α-Al2O3 (space group R-3c), Tc on Al's site, charge -1, spin 1/2, about C3 symmetry, nucleus: O with 4 Al at 1.83 to 2.01 Å, 4.4 Å from the atom with the most spin, mean of 3 alike | PBEsol on HSE06 geometries | isotropic ¹⁷O HFCC -1.72 MHz | ¹⁷O anisotropic hfi parameter (A∥ − a)/2 -0.32 MHz | oxygen-17 quadrupole coupling constant (QCC) 2.02 MHz | site spin magnetisation (Voronoi-cell integration) 0.001 electrons
elementary step Ti(CH3)Cl3* ⟶ TiCl3* + CH3* on Al3Ti(110) (Al termination) precovered with 3.6 CH3CH(CH2)CH3/nm², simulation cell of 1.4 nm² in the surface plane | harmonic transition-state theory on RPBE//rev-vdW-DF2 (remark: the barrier may be too high, as the path starts above the reactants' lowest state; the layer rearranges into a higher form than its reference, and a lower one may exist; a lower path may have been missed; DFT didn't follow the whole path; may be too fast, as any rise to the separated fragments isn't counted) | log10 of the reactive sticking probability at 300 °C, assuming no blocking by the layer -30.0
interfacial Al at coincident Ir(111)/w-AlN(000-1) (N-terminated), one impurity atom per 0.77 nm², near-coincidence match of 4:3 surface cells, in-plane rotation 30°, misfit accommodated by straining AlN 1% and 1% | RPBE (remark: not checked against measurements; an idealized interface, with no sites tried inside the AlN) | energy change on moving the solute from a substitutional site in bulk Ir to the most stable segregation site -0.68 eV
H2O2-induced oxidation in water of the Ge–Si linkage in a GeH2F–SiH3 cluster representing SiGe, stepwise oxidation mechanism, 3 additional explicit waters, etchant concentration 1 mol/L | ωB97M-V/SMD//B3LYP-D4 (remark: this method missed its lab check; in ωB97M-V/SMD it lies below a neighboring minimum, so is no barrier from that side) | relative Gibbs energy of TS1 (Si-O bond forming and H transfer, 25 °C, separated reactants taken as zero) 66.2 kJ/mol
rhenium cluster (n = 4) on a monolayer MoSe2 support, adsorbed without reacting with the surface | DFT-PBEsol (remark: the same calculation in r2SCAN+rVV10 missed its lab check; rests on an intact structure that is metastable against reacting with the surface) | energy of the non-flat (heaped or upright) geometry referenced to the flat-lying geometry -1.32 eV
amorphous Al2SiO5 network, reaction Si-O + H2 → Si-H + H-O of one molecule with one Si-O bond, at one 1.57 Å bond chosen for a low-energy saddle point, where the Si under attack has 4 O neighbours and the leaving O has 1 Si and 1 Al, its other bond lying at 121° to this one | rev-vdW-DF2 on r2SCAN+rVV10 geometries (remark: barely checked against measurements; a learned potential made the glass; other bonds change too; probably about 0.2 eV too low, to judge by coupled cluster on molecules; the search is unsure in glasses with a metal; the attacked bond doesn't fully break) | energy of the transition state with respect to the separated reactants (free molecule and glass) 1.71 eV | barrier height from the molecule's lowest-energy configuration adjacent to the bond 1.52 eV
bare Cr2O3(01-12), reaction Cr* + 3 HCOOH(g) → Cr vacancy holding 3 H + Cr(HCOO)3(g) at a top Cr atom (originally bonded to 5 O), 1.32 nm² cell | rev-vdW-DF2//r2SCAN+rVV10 (remark: r2SCAN+rVV10 missed its lab check on which materials etch; the last uptake includes an O atom's return to its site) | overall reaction energy per atom removed -0.77 eV
Si(111):H with a single H on every topmost Si atom, C atom (in C5H9O2; bonded to 3 H and C; one of 2 alike) of reacted acetylacetone (enol) (turned into C5H9O2 (with H from the slab, on Si)), surface concentration Γ = 0.87 nm⁻² | HSE06 ΔSCF on r2SCAN+rVV10 geometries (remark: not checked against measurements; other products may be lower) | ΔBE(C 1s) relative to the C bonded to 3 H and C in gaseous acacH, average of 2 such atoms -1.72 eV
amorphous indium gallium zinc oxide with an atomic ratio of In:Ga:Zn = 1:4:1, Ga atom (bonded to 4 O; 2.85 Å from the defect) at interstitial H (charge -1; as H on metal; nearest metals In at 1.9 Å, Ga at 1.9 Å, Zn at 2.6 Å, Ga at 2.8 Å and Zn at 3.1 Å) | HSE06 on r2SCAN geometries (remark: such values missed their lab check; a learned potential made the glass; usually not the lowest form at this charge; includes a lasting rearrangement of the glass) | ⁷¹Ga QCC (C_Q) -20.4 MHz
monoclinic HfO2 (space group P21/c), Al on Hf's site next to Al on Hf's site, charge -1, spin 1/2, about C1 symmetry, nucleus: O with 1 Al at 1.85 Å and 2 Hf at 2.17 to 2.20 Å, 2.38 Å from the atom with the most spin | DFT-HSE06 (remark: this charge is never the stable one) | PAW-sphere p spin population of the atom 0.164 electrons
GeO2-covered Ge(001), model's only Ge atom bonded to three O and one H in the amorphous GeO2 in a stack | PBEsol on HSE06 geometries (remark: atoms' shifts narrowly missed their lab check; one small model of the interface; includes this model's interface dipole) | initial-state Ge 2p binding-energy shift (relative to the mean line inside the Ge) -0.15 eV
O vacancy with added F near the amorphous La2O3/amorphous SiO2 interface, d_int = 0.5 Å (in a-La2O3, from interface #1) | HISS (remark: one site in one model; includes a wider rearrangement of the stack; not checked against measurements) | F binding energy at fixed charge state q = 0 (free-atom reference, positive = bound) 4.48 eV | Eb(F) at EF = EC of a-La2O3 (vs. free F atom, Eb > 0 means bound) 6.99 eV
hexagonal La2O3, substitutional Cr impurity at the La site (Cr_La), charge 0, spin 3/2, about Cs symmetry, nucleus: La with 7 O at 2.36 to 2.80 Å, 3.97 Å from the atom with the most spin, mean of 2 alike | PBEsol on HSE06 geometries (remark: hardly checked against measurements for such a metal; the isotropic part lacks core polarization) | A_iso(¹³⁹La) 6.28 MHz | anisotropic ¹³⁹La hyperfine coupling constant b (A∥ = a + 2b) 0.55 MHz
monoclinic Ga2O3, C-vacancy pair (C_O–V_O), first O site 3-coordinate by Ga, mean 1.91 Å, second O site 4-coordinate by Ga, mean 2.01 Å, spin-only moments 0 μB (charge 0) and 1 μB (charge -1) | DFT-HSE06 (remark: one charge is never the lowest (negative U); the host also self-traps holes; such energies were too low in their lab check) | photon energy of vertical emission on hole capture at charge -1, if radiative 2.17 eV
Sb interstitial in a-La2O3, charge state q = -1, electron chemical potential at midgap, average over the cells' most stable sites | HSE06 on r2SCAN geometries (remark: not checked against measurements; a learned potential made the glass; the glass settled further in some cells; this method may prefer other sites) | solution energy relative to a free Sb atom -1.17 eV
argutite (GeO2), Si-H pair (Si_Ge–H_i), charge +1, Cs symmetry, local vibrational mode: the 4th highest of 4, mostly of atoms other than the defect's H and Si | DFT-r2SCAN (remark: its lab check passed, but had no case like this; may lie within the host's longitudinal optical band) | change in harmonic wavenumber when the defect's silicon-28 atom is replaced by silicon-30 -1.7 cm⁻¹